{"compound": "rubidium copper oxide Rb₃CuO₂", "space_group": "P4₁2₁2", "method": "r²SCAN+rVV10", "shear modulus μ [GPa]": 12, "E [GPa]": 31}
{"compound": "indium selenide In₂Se₃", "space_group": "P3̄m1", "method": "DFT-HSE06", "calculated direct band gap [eV]": 1.16, "expt.": "In2Se3 (phase not stated): smallest direct gap = 1.42 eV (direct)"}
{"compound": "Ba₇Cu₈ZnSi₁₆O₄₈", "space_group": "P1", "method": "DFT-HSE06", "calculated VBM–CBM gap [eV]": 3.73}
{"compound": "CdF₂·H₂O", "space_group": "C2", "method": "r²SCAN+rVV10", "formation enthalpy [eV per atom]": -1.75}
{"compound": "LaC₃O", "space_group": "P3̄m1", "method": "r²SCAN+rVV10", "shear modulus μ [GPa]": 87, "E [GPa]": 222}
{"compound": "Ga₈O₁₁F₂", "space_group": "C2/m", "method": "r²SCAN+rVV10", "calculated density [g/cm^3]": 5.80, "energy relative to competing phases [meV atom⁻¹]": 22, "crystal binding energy relative to isolated atoms [eV per atom]": 4.92}
{"compound": "NaLiSr2Th2Cu5Si5", "space_group": "R3m", "system": "(0001) surface", "method": "r²SCAN+rVV10", "surface energy γ [J m-2]": 0.44}
{"compound": "Ca3Sn2O7", "space_group": "Cmc21", "system": "Na on Ca's site", "method": "r²SCAN, against HSE06's band edges", "deepest defect energy level (above the VBM or below the CBM, whichever is closer) [eV]": 1.22, "acceptor energy level E_A measured from the top of the valence band [eV]": 1.22, "classical energy barrier to non-radiative capture at the defect [eV]": 0.91, "E_peak of the acceptor emission [eV]": 2.06}
{"compound": "(112̄)-oriented Al₂SiO₅ surface", "space_group": "C2/c", "method": "DFT-r2SCAN", "surface energy γ [J m-2]": 1.64}
{"compound": "tin niobium oxide Sn₂Nb₂O₇", "space_group": "C2/c", "method": "r²SCAN+rVV10", "cell volume per atom [Å³/atom]": 13.7}
{"compound": "RbBa2Sr2Ca2H5S4", "space_group": "Ccce", "method": "DD-RSH-CAM with spin-orbit coupling", "offset of the lowest direct gap above the band gap calculated with DD-RSH-CAM [eV]": 0.00}
{"compound": "Fe-Ni-Ga compound FeNi₈Ga₃", "space_group": "P4/mmm", "method": "DFT-r2SCAN", "maximum local magnetic moment [μ_B]": 2.91, "net magnetization [T]": 0.45, "absolute value of the spin polarization at E_F [%]": 57, "min(E_non-FM) − E_FM [meV per magnetic atom]": 41}
{"compound": "indium vanadium oxide InVO₄", "space_group": "Cmcm", "system": "(112)-oriented surface", "method": "r²SCAN+rVV10", "surface energy γ [J m-2]": 0.98}
{"compound": "(100)-oriented ZnSc₂Se₄ spinel surface", "method": "DFT-r2SCAN", "ionization energy [eV]": 5.84}
{"compound": "B₃AsO₆", "space_group": "P2₁2₁2₁", "method": "DFT-r2SCAN", "remark": "with most of the surface rearranged", "flatness of the crystal's equilibrium form": 1.28, "elongation of the equilibrium crystal shape": 1.13}
{"compound": "strontium aluminum oxide SrAl₄O₇", "space_group": "C2/c", "system": "carriers: electrons", "method": "DFT-HSE06", "smallest principal electron effective mass (HSE06) [m_0]": 0.42, "m_e* (HSE06, heaviest direction) [m_0]": 0.45, "assured HSE06 electron DOS effective mass [m_0]": 0.43, "N_v*K* (electrons, HSE06)": 1, "assured electron complexity factor (HSE06)": 1, "min[E_CB2(k) − E_CB1(k)] for k near the CBM (HSE06) [eV]": 2.46}
{"compound": "lithium tungsten oxide Li₄WO₅", "space_group": "P1̄", "method": "DFT-r2SCAN", "cell volume per atom [Å³/atom]": 8.8}
{"compound": "cadmium indium telluride Cd₂In₂Te₅", "space_group": "P2₁", "method": "DFT-r2SCAN", "electronic contribution to the dielectric constant from r2SCAN": 8.11}
{"compound": "Hg₄B₆O₁₃", "space_group": "I4̄3m", "method": "DFT-r2SCAN", "calculated VBM–CBM gap [eV]": 1.65}
{"compound": "Al2GeTe2", "space_group": "P-3m1", "method": "DFT-HSE06", "calculated VBM–CBM gap [eV]": 1.32}
{"compound": "calcium lanthanum titanium oxide Ca₅La₂Ti₈O₂₄", "space_group": "Pm", "method": "DFT-r2SCAN", "stabilisation energy of the self-trapped hole relative to the delocalised hole [eV]": 0.72, "position of the hole polaron level relative to the valence band edge [eV]": 1.76}
{"compound": "Pt2PbSb", "space_group": "Pmmn", "system": "(101) surface", "method": "DFT-PBEsol", "work function φ [eV]": 4.34}
{"compound": "Mn3B", "space_group": "Cmcm", "method": "DFT-r2SCAN", "formation enthalpy [eV per atom]": -0.22}
{"compound": "lead platinum tin oxide Pb₃Pt₂Sn₅O₂₀", "space_group": "Cmmm", "method": "HSEsol", "cell volume per atom [Å³/atom]": 12.0}